Calculated properties

DFT (PBEsol) gives BiCs2K2PZn (R3m, rhombohedral) a reciprocal of the direction-averaged inverse hole effective mass of 1.348 m0, a VRH shear modulus G of 6.13 GPa, an E_VRH of 15.81 GPa, a frequency of the highest optical mode at Γ in the computed cell of 385.5 cm^-1, an energy of mixing ΔE_mix (reference states: Cs2K2ZnP2 and Cs2K2ZnBi2, both in space group R-3m) of 11.24 meV per atom and a Poisson's ratio (Voigt–Reuss–Hill average) of 0.289.

r2SCAN meta-GGA predicts that Al4As2InP3 (R3m, rhombohedral) has a lattice constant a of 3.988 Å, a lattice parameter c of 48.91 Å, a D_calc of 3.442 g/cm3 and an avg. NN distance rNN of 2.410 Å.